Q: What does r2SCAN give for VMoC (space group P3m1, #156) (+1% (11-20) biaxial strain)?
A: The density of states within about 0.2 eV of the Fermi level is 0.488 states/eV per atom, the mean Fermi velocity is 4.729 10⁵ m/s, the energy relative to the unstrained cell is 3.985 meV/atom and the mean in-plane stress, positive in tension is 5.559 GPa.

Q: What does GFN1-xTB (tight binding) give for Si7C (space group P-43m, #215)?
A: The density of states within about 0.2 eV of the Fermi level is 0.145 states/eV per atom.

Task: estimate the PBE result for ordered TiSi0.75Ge0.25 (space group P2/m, #10) (at 10 GPa).
Answer: density of states within about 0.2 eV of the Fermi level 0.545 states/eV per atom

Q: What does PBEsol give for Co3Ni (space group P2/m, #10) (+1.5% axial strain in the [001] direction)?
A: The density of states within about 0.2 eV of the Fermi level is 0.867 states/eV per atom, the spin polarisation near the Fermi level is -65.12 %, the largest spin moment on one atom is 1.656 μB, the energy relative to the unstrained cell is 2.812 meV/atom and the uniaxial stress, positive in tension is 5.764 GPa.

Task: estimate the r2SCAN+rVV10 result for NbWS2Se2 (space group P3m1, #156).
Answer: density of states within about 0.2 eV of the Fermi level 0.441 states/eV per atom

Q: What does LAK give for ZrWMo2N4 (space group P2/m, #10) (+3% axial strain in the [010] direction)?
A: The density of states within about 0.2 eV of the Fermi level is 0.446 states/eV per atom.

Q: What does LDA give for Rh2As (space group Fm-3m)?
A: The density of states within about 0.2 eV of the Fermi level is 0.359 states/eV per atom and the mean Fermi velocity is 7.810 10⁵ m/s.

Q: What does PBEsol give for CoCuPt (space group P6_3/mmc, #194)?
A: The density of states within about 0.2 eV of the Fermi level is 1.241 states/eV per atom, the spin polarisation near the Fermi level is -73.64 % and the largest spin moment on one atom is 1.874 μB.

Q: What does RPBE give for Co3NiCu3Zn (space group P-6m2) (at 2 GPa)?
A: The density of states within about 0.2 eV of the Fermi level is 0.796 states/eV per atom, the spin polarisation near the Fermi level is -53.97 % and the largest spin moment on one atom is 1.527 μB.

Q: What does PBEsol give for ordered W0.5Mo0.5 (space group Cmmm, #65)?
A: The density of states within about 0.2 eV of the Fermi level is 0.540 states/eV per atom.

Q: What does PBE give for Ag3Cu2NiSn2 (space group Pm, #6) (-2.25% biaxial (001) strain at constant perpendicular cell length)?
A: The density of states within about 0.2 eV of the Fermi level is 0.373 states/eV per atom, the energy relative to the unstrained cell is 12.56 meV/atom and the mean in-plane stress, positive in tension is -5.530 GPa.

Task: estimate the PW91 result for RuZrTiN3 (space group P3m1, #156) (constrained to the HfZrTiN3 lattice).
Answer: density of states within about 0.2 eV of the Fermi level 0.492 states/eV per atom

Task: estimate the LDA result for LaCd4 (space group I4/mmm).
Answer: density of states within about 0.2 eV of the Fermi level 0.727 states/eV per atom

Q: What does r2SCAN give for In2Ga (space group P-62m, #189) (remark: doubtful)?
A: The density of states within about 0.2 eV of the Fermi level is 0.384 states/eV per atom.

Q: What does PBEsol give for CdTiH3F3 (space group Pmmm, #47) (-2.4% axial strain in the [010] direction)?
A: The density of states within about 0.2 eV of the Fermi level is 0.116 states/eV per atom, the spin polarisation near the Fermi level is 54.65 %, the largest spin moment on one atom is 0.330 μB, the energy relative to the unstrained cell is 6.864 meV/atom and the uniaxial stress, positive in tension is -5.699 GPa.

Task: estimate the PBE result for MnP-type PdGe (+1% (010) biaxial strain).
Answer: density of states within about 0.2 eV of the Fermi level 0.298 states/eV per atom